[r2SCAN] nonpolar orthorhombic Pbcn polymorph of HfO2 at an Ba cation fraction of 3.12% and a compensating O-vacancy site fraction of 1.56%, lattice-matched to the polar phase's (001) plane under 0% biaxial strain, own minimum-energy orientation, cation disorder from a single Hf31BaO63 SQS (remark: not checked against measurements): theoretical band gap Eg (counting any defect levels) = 4.5 eV
[optB88-vdW//r²SCAN+rVV10] amorphous SiO2 surface with an OH density of 4.1 nm⁻², reaction O-H* + SiH(NMe2)3 → O-SiH(NMe2)2* + HNMe2 (SiH(NMe2)3 = tris(dimethylamino)silane), surface cell area 1.45 nm² (remark: r2SCAN+rVV10 missed its lab check on barriers; one patch of a glass that a learned potential made; the slab has a lower form): reaction barrier from the adsorbed state = 0.68 eV, transition-state energy relative to the separated reactants = -0.82 eV
[r²SCAN+rVV10] lone vanadium atom on a free-standing one-layer 1T-HfS2 membrane with one missing S atom in the top face (remark: not checked against measurements; assumes that the spin changes freely): out-of-plane diffusion barrier across the sheet from the top side, from the landing site = 1.94 eV, bottom-to-top penetration barrier (Eb) from the as-landed adsorbed state = 2.22 eV
[PBE0-D3(BJ)//ωB97X-D3(BJ)] the gas-phase dissociative ionization e⁻ + AlH(PH3) → AlH⁺ + PH3 + 2 e⁻ (remark: not checked against measurements): Eth (thermochemical, 0 K) = 8.49 eV
[LAK ΔSCF on r²SCAN geometries] amorphous 5:1:3 indium-gallium-zinc oxide, In atom (neighbours O at 2.20, 2.23, 2.23, 2.25, 2.30 and 2.44 Å; H at 1.88 Å; nearest metal Zn at 3.08 Å; 1.88 Å from the defect) at interstitial H (charge -1; as H on metal; nearest metals In at 1.9 Å, In at 1.9 Å, In at 2.5 Å, In at 2.8 Å and Zn at 3.3 Å) (remark: not checked against measurements; a learned potential made the glass; usually not the lowest form at this charge; without the cell's charged background, about 0.2 eV higher per unit of positive charge): In 3d BE shift vs. mean In BE of the defect-free film = -0.17 eV
[r²SCAN ΔSCF on HSE06 geometries] (001) silicon with a nitrided SiO2 dielectric, N atom (bonded to 3 Si at 1.72 to 1.80 Å; 3.5 Å from the defect's centre; 0.4 Å into the amorphous SiO2 from the interface) at a Si dangling bond (backed by three Si) (charge 0; spin moment 1 μB; 1.4 Å into the Si from the interface) in a stack (remark: atoms' shifts narrowly missed their lab check; one small model of the interface; the mean of any spin-split line): N 1s chemical shift relative to the same atom in the absence of the defect = -0.03 eV
[r2SCAN] sinoite (disilicon dinitride oxide), F dopant on an O site complexed with the O vacancy, q = +1 (remark: such values missed their lab check): initial-state N 1s core-level shift (CLS) in binding energy vs. pristine bulk, mean over 2 atoms 2.5 Å from the defect centre = 0.76 eV, initial-state N 1s core-level shift (CLS) in binding energy vs. pristine bulk, mean over 2 atoms 2.9 Å from the defect centre = 0.97 eV, initial-state N 1s core-level shift (CLS) in binding energy vs. pristine bulk, mean over 2 atoms 3.1 Å from the defect centre = 1.00 eV, initial-state N 1s core-level shift (CLS) in binding energy vs. pristine bulk, mean over 2 atoms 4.0 Å from the defect centre = 0.54 eV, initial-state N 1s core-level shift (CLS) in binding energy vs. pristine bulk, mean over 2 atoms 4.2 Å from the defect centre = 0.53 eV, initial-state N 1s core-level shift (CLS) in binding energy vs. pristine bulk, mean over 2 atoms 4.3 Å from the defect centre = 0.96 eV
[ωB97M-V//ωB97X-D3(BJ)] gaseous MnF4⁻, anion of: manganese tetrafluoride: ground-state 2S + 1 value = 5
[r²SCAN+rVV10] Si(001)-2×1 with all other surface sites capped by H, band of the antisymmetric deformation of CH3 bonded to Ge (2 modes per cell) at the reacting site after the step SiH3CH3(g) → SiH3* + CH3* (at the two atoms of one dimer (bare Ge and bare Ge)), 2.4 nm² surface cell (remark: not checked against measurements; this method's intensities are noisy on Si and Ge, and weak ones by twofold or more; the product may have lower forms): infrared band strength per cell for out-of-plane polarisation = 1.7 km/mol
[scalar-relativistic r²SCAN] isolated neutral C–Rh diatomic system, collision: head-on, energy: CM frame, electronic state: lowest found (remark: not checked against measurements): minimum interatomic separation R_min in a collision at 1000 eV = 0.4053 angstrom, minimum interatomic separation R_min in a collision at 3000 eV = 0.2617 angstrom
[scalar-relativistic r²SCAN] isolated neutral Sn–Hg diatomic system, most stable electronic state found, plus sign indicates excess positive charge on the Hg side: electric dipole moment μ(r = 2.6 Å) = 1.42 D
[LDA] La,Y-codoped polar orthorhombic (Pca2_1) Hf0.5Zr0.5O2 with La on 3.12% and Y on 3.12% of the cation sites and compensating vacancies on 1.56% of the O sites, unstressed, one Hf15Zr15LaYO63 SQS, +P to −P along the lowest unconstrained path located, 32 f.u. switched (remark: not checked against measurements): polarisation switching barrier = 32.6 meV per formula unit
[HSE06] zircon-type hafnium orthosilicate, B dopant on a Si site, charge +1, spin 1, about C2v symmetry, nucleus: O with 1 Si at 1.63 Å and 2 Hf at 2.07 to 2.39 Å, 2.82 Å from the atom with the most spin, mean of 2 alike (remark: a lower, rearranged state exists): oxygen-17 hyperfine interaction tensor eigenvalue closest to zero = -0.17 MHz, principal component of A(¹⁷O) with the second-largest magnitude = -2.78 MHz, principal component of A(¹⁷O) with the largest absolute value = -8.65 MHz, core correction A1c to the ¹⁷O Fermi-contact hyperfine coupling = 2.77 MHz
[HSE06 on r²SCAN+rVV10 geometries] non-polar orthorhombic (Pbcn) HfO2 with Y on 6.25% of the cation sites, compensating vacancies on 1.56% of the O sites and uncompensated vacancies on 3.12% of the O sites, cell and ions relaxed to zero stress, single Hf30Y2O61 SQS cell (remark: not checked against measurements; an electronic state is unsure): offset of the highest occupied level from that of the polar Pca2_1 phase, aligned at the anions = 0.03 eV, anion-aligned conduction band edge, with the polar Pca21 phase's conduction band edge as zero = -0.05 eV
[a mean-field microkinetic model on rev-vdW-DF2 (worse than guessing on published processes)] Rh-on-Rh(111) thermal ALD (precursor: Rh(acac)(CO)2, first co-reactant: CH3CH2I, second co-reactant: H2), doses: 10 Pa for 2 s then 100 Pa for 10 s then 100 Pa for 10 s, with 5 s purges, acac: acetylacetonate (remark: this model missed its lab check; the model has no sink for the precursor's carbon, so any that stays limits growth; saturation is unsure, as dense layers rebuild the surface; the precursor may go on decomposing, so the real window may end far lower; the film may be impure; the window has gaps): ALD window start temperature (temperature scan 50 to 400 °C) = 125 °C
[r²SCAN-D4//ωB97X-D3(BJ)] electron-impact cracking of Ga(CF3)2 gas to Ga(CF3)⁺ + CF3 + 2e⁻ (remark: not checked against measurements): Eth (thermochemical, 0 K) = 9.57 eV
[ωB97M-V//ωB97X-D3(BJ)] bimolecular gas-phase abstraction step CH3 + MoOCl4 → CH3Cl + MoOCl3 (remark: this method missed its lab check on transition metals' reaction enthalpies): H(products) − H(reactants) at 298 K = -176.2 kJ/mol, reaction free energy ΔG at 100 °C and 1 bar = -188.8 kJ/mol, reaction free energy ΔG at 200 °C and 1 bar = -191.4 kJ/mol, reaction free energy ΔG at 300 °C and 1 bar = -193.6 kJ/mol, reaction free energy ΔG at 400 °C and 1 bar = -195.6 kJ/mol
[B3LYP-D4/C-PCM with no outer waters] dication [Sn(NH3)5]²⁺ in water, roughly square pyramidal, singlet: highest normal-mode frequency (harmonic) = 3572 cm^-1
[ωB97M-V/C-PCM//B3LYP-D4 with no outer waters] complex-formation step [Cu(H2O)4]⁺ + NO2⁻ → [Cu(NO2)(H2O)3] + H2O in aqueous medium, ligand, in any protonation state: nitrite (remark: the same calculation in ωB97M-V/SMD missed its lab check): binding constant expressed as log10 K at 25 °C = 4.8
[LDA] Pca2₁ ZrO2 with 6.25% Gd on cation sites, compensated by vacancies on 1.56% of O sites, lattice-matched to the polar phase's (001) plane under -1% biaxial strain, own minimum-energy orientation, cation disorder from a single Zr30Gd2O63 SQS (remark: not checked against measurements): shortest lattice parameter of the pseudocubic cell = 4.992 angstrom, bpc (apc ≤ bpc ≤ cpc) = 5.110 angstrom, longest pseudocubic axis = 5.164 angstrom
[ωB97X-D3(BJ)] gaseous Ir(allyl)2⁻, singlet, anion of: bis(allyl)iridium: shortest centre–ligand Ir–C bond distance = 2.065 angstrom, center-to-ligand d_max(Ir–C) = 2.152 angstrom, allyl-Ir-allyl angle = 179 degrees
[r2SCAN] InGaZnO4 (P2/m), W on In's site next to interstitial F, with its cations ordered, in its lowest form at each charge (remark: not checked against measurements): minimum principal component of the elastic dipole tensor, charge state +2, Fermi level at the valence band maximum (positive for expansion) = 4.4 eV, middle eigenvalue of the elastic dipole tensor, charge state +2, EF at the valence band maximum (positive for lattice expansion) = 9.7 eV, highest elastic dipole principal value for the defect with charge +2, Fermi level at the top of the valence band (expansion positive) = 17.7 eV
[PBEsol (partly with r²SCAN force constants) + T-matrix and Boltzmann transport] aluminum antimonide (F-43m), P dopant on a Sb site, zero net charge (remark: the same calculation in r2SCAN missed its lab check): defect concentration for a 10% reduction in lattice thermal conductivity at 300 K = 1.3e+19 cm^-3, defect concentration for a 50% reduction in lattice thermal conductivity at 300 K = 2.1e+20 cm^-3
[transition-state theory on rev-vdW-DF2//r²SCAN+rVV10] bare Cu(111), hexanethiol adsorbed, 0.88 nm² cell (remark: this method missed its lab check on desorption; crowded by its periodic images): activation energy for molecular desorption from the Arrhenius equation at 250 °C = 1.03 eV, log10 of the molecular desorption rate constant in s⁻¹ at 150 °C = 5.8, log10 of the molecular desorption rate constant in s⁻¹ at 250 °C = 8.2, log10 of the molecular desorption rate constant in s⁻¹ at 350 °C = 9.8, log10 of the molecular desorption rate constant in s⁻¹ at 450 °C = 10.9